r2SCAN molecular dynamics gives the recoil ejection of H from the surface of β-Si3N4(0001) with 6.0 Cl and 6.0 NH per nm² (individual trajectory of hydrogen recoiling perpendicularly outward from 1.01 Å below the slab's highest atom, initial kinetic energy 5.4 eV, 1 H–N bond to the surface, 0 K, 1.50 nm² cell) a greatest force pulling the H back of 5.26 eV/Å, a rise of the H at the greatest force of 0.44 Å, an angle of its flight from the normal (as the H comes clear) of 10 degrees, a kinetic energy of its lateral motion (as the H comes clear) of 0.01 eV, a kinetic energy of the slab (as the H comes clear) of 0.13 eV and a largest displacement in the slab (as the H comes clear) of 0.11 Å.